First-principles data

## RbAuBr2Cl2 (C2/c)
r2SCAN+rVV10 results
mean phonon frequency (Rb): 64 cm-1
mean phonon frequency (Au): 115 cm-1
mean phonon frequency (Br): 109 cm-1
mean phonon frequency (Cl): 181 cm-1

## MgGe(PO4)2 (C2/m)
r²SCAN results
mean phonon frequency (Mg): 280 cm-1
mean phonon frequency (Ge): 279 cm-1
mean phonon frequency (P): 656 cm-1
mean phonon frequency (O): 548 cm-1

## Rh(SO4)F (P-1)
r²SCAN results
mean phonon frequency (Rh): 249 cm-1
mean phonon frequency (S): 674 cm-1
mean phonon frequency (O): 536 cm-1
mean phonon frequency (F): 363 cm-1

## BaB4S7 (Pmn21)
r²SCAN results
mean phonon frequency (Ba): 83 cm-1
mean phonon frequency (B): 581 cm-1
mean phonon frequency (S): 303 cm-1

## SnHPO3 (Cc)
r2SCAN+rVV10 results
mean phonon frequency (Sn): 119 cm-1
mean phonon frequency (H): 1434 cm-1
mean phonon frequency (P): 580 cm-1
mean phonon frequency (O): 475 cm-1

## calcium indium sulfide Ca2In2S5 (P-3m1)
r2SCAN+rVV10 results
mean phonon frequency (Ca): 195 cm-1
mean phonon frequency (In): 123 cm-1
mean phonon frequency (S): 231 cm-1

## intermetallic WMo (Cmmm)
r²SCAN results
mean phonon frequency (W): 154 cm-1
mean phonon frequency (Mo): 207 cm-1

## barium bismuth gallium oxide BaBi2Ga2O7 (C2)
r²SCAN results
mean phonon frequency (Ba): 90 cm-1
mean phonon frequency (Bi): 109 cm-1
mean phonon frequency (Ga): 248 cm-1
mean phonon frequency (O): 409 cm-1

## sodium thallium indium oxide Na4TlIn3O8 (R-3m)
r²SCAN results
mean phonon frequency (Na): 201 cm-1
mean phonon frequency (Tl): 120 cm-1
mean phonon frequency (In): 172 cm-1
mean phonon frequency (O): 383 cm-1

## Cd(H2PO4)2·2H2O (P2_1/c)
r2SCAN+rVV10 results
mean phonon frequency (Cd): 121 cm-1
mean phonon frequency (H): 1638 cm-1
mean phonon frequency (P): 630 cm-1
mean phonon frequency (O): 486 cm-1

## potassium magnesium tin sulfide K2MgSn2S6 (C2/m)
r2SCAN+rVV10 results
mean phonon frequency (K): 118 cm-1
mean phonon frequency (Mg): 223 cm-1
mean phonon frequency (Sn): 139 cm-1
mean phonon frequency (S): 235 cm-1

## PbAs2O6 (P-31m)
r²SCAN results
mean phonon frequency (Pb): 69 cm-1
mean phonon frequency (As): 313 cm-1
mean phonon frequency (O): 492 cm-1

## intermetallic TaW7 (P4/mmm)
r²SCAN results
mean phonon frequency (Ta): 169 cm-1
mean phonon frequency (W): 164 cm-1

## barium copper vanadium oxide BaCuV2O7 (Pnma)
r²SCAN results
mean phonon frequency (Ba): 96 cm-1
mean phonon frequency (Cu): 205 cm-1
mean phonon frequency (V): 416 cm-1
mean phonon frequency (O): 423 cm-1

## Ti2InN MAX phase
r²SCAN results
mean phonon frequency (Ti): 260 cm-1
mean phonon frequency (In): 125 cm-1
mean phonon frequency (N): 519 cm-1

## InSbS (C2/m)
r2SCAN+rVV10 results
mean phonon frequency (In): 116 cm-1
mean phonon frequency (Sb): 111 cm-1
mean phonon frequency (S): 227 cm-1

## manganese gallium oxide MnGa4O8 (C2/m)
r2SCAN+U results
mean phonon frequency (Mn): 342 cm-1
mean phonon frequency (Ga): 246 cm-1
mean phonon frequency (O): 491 cm-1

## cuspidine-type Gd4Ga2O9
r²SCAN results
mean phonon frequency (Gd): 133 cm-1
mean phonon frequency (Ga): 260 cm-1
mean phonon frequency (O): 412 cm-1

## CsErP2O7 (P21/c)
r²SCAN results
mean phonon frequency (Cs): 57 cm-1
mean phonon frequency (Er): 141 cm-1
mean phonon frequency (P): 647 cm-1
mean phonon frequency (O): 504 cm-1

## barium calcium telluride BaCa4Te5 (C2/m)
r2SCAN+rVV10 results
mean phonon frequency (Ba): 92 cm-1
mean phonon frequency (Ca): 152 cm-1
mean phonon frequency (Te): 91 cm-1

## calcium palladium vanadium oxide CaPdVO5 (P-1)
r²SCAN results
mean phonon frequency: 364 cm-1
Debye temperature of the mean phonon frequency: 699 K
widest phonon gap: 21 cm-1
zero point energy: 67.8 meV/atom
isochoric specific heat at 298 K: 0.546 J/(g K)

## barium silver phosphide Ba2AgP (R-3m)
r2SCAN+rVV10 results
mean phonon frequency (Ba): 79 cm-1
mean phonon frequency (Ag): 51 cm-1
mean phonon frequency (P): 183 cm-1

## MgSn3Te4 (P4/mmm)
r2SCAN+rVV10 results
mean phonon frequency: 87 cm-1
Debye temperature of the mean phonon frequency: 167 K
widest phonon gap: 0 cm-1
zero point energy: 16.2 meV/atom
isochoric specific heat at 298 K: 0.220 J/(g K)

## lanthanum rhenium oxide La2ReO5 (I4/m)
r²SCAN results
mean phonon frequency (La): 132 cm-1
mean phonon frequency (Re): 200 cm-1
mean phonon frequency (O): 395 cm-1

## pyrite-type lead(IV) oxide
r²SCAN results
mean phonon frequency: 295 cm-1
Debye temperature of the mean phonon frequency: 565 K
widest phonon gap: 74 cm-1
zero point energy: 54.8 meV/atom
isochoric specific heat at 298 K: 0.256 J/(g K)

## MnV2Se2S2 (C2/m)
r²SCAN results
mean phonon frequency: 196 cm-1
Debye temperature of the mean phonon frequency: 377 K
widest phonon gap: 0 cm-1
zero point energy: 36.5 meV/atom
isochoric specific heat at 298 K: 0.424 J/(g K)

## MgGe2O5 (P-1)
r²SCAN results
mean phonon frequency (Mg): 304 cm-1
mean phonon frequency (Ge): 291 cm-1
mean phonon frequency (O): 505 cm-1

## Cu2BeSnS4 (I-42m)
r²SCAN results
mean phonon frequency (Cu): 118 cm-1
mean phonon frequency (Be): 454 cm-1
mean phonon frequency (Sn): 140 cm-1
mean phonon frequency (S): 273 cm-1

## SiAsSe (Pnna)
r2SCAN+rVV10 results
mean phonon frequency (Si): 351 cm-1
mean phonon frequency (As): 169 cm-1
mean phonon frequency (Se): 144 cm-1

## RuSn2 (I4/mcm)
r²SCAN results
mean phonon frequency (Ru): 136 cm-1
mean phonon frequency (Sn): 121 cm-1

## Sm2(CN2)3 (C2/m)
r²SCAN results
mean phonon frequency (Sm): 133 cm-1
mean phonon frequency (C): 865 cm-1
mean phonon frequency (N): 579 cm-1

## dipotassium magnesium dicarbonate (R-3m)
r²SCAN results
mean phonon frequency (K): 153 cm-1
mean phonon frequency (Mg): 297 cm-1
mean phonon frequency (C): 1007 cm-1
mean phonon frequency (O): 495 cm-1